Computed values

Q: What does r2SCAN give for hafnium oxide (space group C2/m)?
A: The shortest bond length from O to its first coordination sphere is 1.908 Å and the longest center-to-vertex distance in the O coordination polyhedron is 2.221 Å.

Task: estimate the PBEsol result for ordered Mg₂Zr₀.₅Ti₀.₅O₄ (space group C2/m).
Answer: shortest bond length from O to its first coordination sphere 1.944 Å and longest center-to-vertex distance in the O coordination polyhedron 2.121 Å

Q: What does r2SCAN give for tetragonal barium titanate ([100] axis strained by +2%, remaining dimensions unchanged) (remark: doubtful)?
A: The shortest bond length from O to its first coordination sphere is 1.814 Å.

Task: estimate the r2SCAN result for TiSiN₂O (space group Cc).
Answer: shortest bond length from O to its first coordination sphere 1.630 Å and longest center-to-vertex distance in the O coordination polyhedron 1.819 Å

Task: estimate the LDA result for HfSnSiO₆ (space group P2).
Answer: shortest bond length from O to its first coordination sphere 1.618 Å and longest center-to-vertex distance in the O coordination polyhedron 1.918 Å

Task: estimate the PBEsol result for silica (space group C2).
Answer: shortest bond length from O to its first coordination sphere 1.620 Å and longest center-to-vertex distance in the O coordination polyhedron 1.652 Å

Q: What does PBEsol give for GeSi₂O₆ (space group C2)?
A: The shortest bond length from O to its first coordination sphere is 1.621 Å and the longest center-to-vertex distance in the O coordination polyhedron is 1.744 Å.

Task: estimate the PBE result for monoclinic sodium hydroxide.
Answer: shortest bond length from O to its first coordination sphere 0.973 Å and longest center-to-vertex distance in the O coordination polyhedron 0.973 Å

Q: What does PBEsol give for GeSi3O8 (space group C2)?
A: The shortest bond length from O to its first coordination sphere is 1.619 Å and the longest center-to-vertex distance in the O coordination polyhedron is 1.743 Å.

Task: estimate the PBEsol result for W₂TaO₈ (space group Amm2) (+1.6% [010] uniaxial strain) (remark: doubtful).
Answer: shortest bond length from O to its first coordination sphere 1.888 Å

Task: estimate the PBEsol result for Zn₂CdO₃ (space group Cm).
Answer: shortest bond length from O to its first coordination sphere 1.932 Å and longest center-to-vertex distance in the O coordination polyhedron 2.173 Å

Task: estimate the PBEsol result for CrPt2CoO4 (space group C2/m).
Answer: shortest bond length from O to its first coordination sphere 1.907 Å and longest center-to-vertex distance in the O coordination polyhedron 1.998 Å

Task: estimate the PBEsol result for ordered Sn₀.₁₂₅Ge₀.₁₂₅Si₀.₇₅O₂ (space group C2).
Answer: shortest bond length from O to its first coordination sphere 1.629 Å and longest center-to-vertex distance in the O coordination polyhedron 1.768 Å

Q: What does PBEsol give for WSnO₅ (space group Pmc2₁) (remark: doubtful)?
A: The shortest bond length from O to its first coordination sphere is 1.752 Å.

Task: estimate the PBEsol result for NbTaO₅ (space group C2/m).
Answer: shortest bond length from O to its first coordination sphere 1.887 Å and longest center-to-vertex distance in the O coordination polyhedron 2.162 Å

Q: What does PBE give for zinc pyroarsenate (space group C2/m)?
A: The shortest bond length from O to its first coordination sphere is 1.709 Å and the longest center-to-vertex distance in the O coordination polyhedron is 1.746 Å.

Q: What does PBEsol give for potassium tungstate (space group C2/m)?
A: The shortest bond length from O to its first coordination sphere is 1.792 Å and the longest center-to-vertex distance in the O coordination polyhedron is 1.795 Å.

Task: estimate the r2SCAN result for tetragonal cesium superoxide (at p = 6 GPa) (remark: doubtful: two programs disagree under PBEsol).
Answer: shortest bond length from O to its first coordination sphere 1.335 Å and longest center-to-vertex distance in the O coordination polyhedron 1.335 Å

Task: estimate the PBE+D3(BJ) result for LiO₈ (space group C2/m) ((001)-plane biaxial strain: +2%) (remark: doubtful).
Answer: shortest bond length from O to its first coordination sphere 1.245 Å

Q: What does rVV10 give for BiSbAs₂O₈ (space group Pm)?
A: The shortest bond length from O to its first coordination sphere is 1.702 Å and the longest center-to-vertex distance in the O coordination polyhedron is 1.747 Å.

Task: estimate the r2SCAN result for HfWO5 (space group I4mm) (remark: doubtful).
Answer: shortest bond length from O to its first coordination sphere 1.818 Å

Q: What does PBEsol give for lithium iridate (space group C2/m)?
A: The shortest bond length from O to its first coordination sphere is 1.790 Å and the longest center-to-vertex distance in the O coordination polyhedron is 2.319 Å.

Q: What does r2SCAN give for Sc₄O₃S₃ (space group P2/m)?
A: The shortest bond length from O to its first coordination sphere is 2.085 Å and the longest center-to-vertex distance in the O coordination polyhedron is 2.315 Å.

Task: estimate the PBE result for SrAl6HfO12 (space group C2).
Answer: shortest bond length from O to its first coordination sphere 1.704 Å and longest center-to-vertex distance in the O coordination polyhedron 1.845 Å

Q: What does PBE give for magnesium metagermanate (space group Cm)?
A: The shortest bond length from O to its first coordination sphere is 1.733 Å and the longest center-to-vertex distance in the O coordination polyhedron is 2.200 Å.

Q: What does PBE give for HfTi3O8 (space group P2)?
A: The shortest bond length from O to its first coordination sphere is 1.869 Å and the longest center-to-vertex distance in the O coordination polyhedron is 2.178 Å.

Task: estimate the PBEsol result for ordered In₀.₅GaAl₀.₅O₃ (space group Cm).
Answer: shortest bond length from O to its first coordination sphere 1.827 Å and longest center-to-vertex distance in the O coordination polyhedron 2.149 Å

Task: estimate the PBEsol result for CoAsO₃ (space group R3c) (+3% (0001) biaxial strain, out-of-plane dimension fixed) (remark: doubtful).
Answer: shortest bond length from O to its first coordination sphere 1.921 Å

Task: estimate the PBE result for VMnO₄ (space group P2₁/c).
Answer: shortest bond length from O to its first coordination sphere 1.873 Å and longest center-to-vertex distance in the O coordination polyhedron 1.985 Å

Task: estimate the PBEsol result for ordered Mg₀.₇₅Zn₀.₂₅O (space group C2/m).
Answer: shortest bond length from O to its first coordination sphere 2.095 Å and longest center-to-vertex distance in the O coordination polyhedron 2.140 Å

Q: What does r2SCAN give for ordered Mg₀.₃₇₅Zn₀.₆₂₅O (space group Pm)?
A: The shortest bond length from O to its first coordination sphere is 1.955 Å and the longest center-to-vertex distance in the O coordination polyhedron is 1.990 Å.

Task: estimate the PBE result for HfMg₄SiO₈ (space group C2/m).
Answer: shortest bond length from O to its first coordination sphere 1.796 Å and longest center-to-vertex distance in the O coordination polyhedron 2.133 Å